## monoclinic Zn₂Si₃O₈ (C2/m), neutral oxygen monovacancy (next to 1 Si), 39-atom simulation cell
DFT-HSE06 results
calculated largest Eg near the Fermi energy: 4.226 eV
calculated E_gap (HOMO-LUMO): 4.226 eV

## RbGeF2Cl (P21/m), neutral Ar interstitial, 40-atom cell
TASK results
calculated largest Eg near the Fermi energy: 4.788 eV
calculated E_gap (HOMO-LUMO): 4.788 eV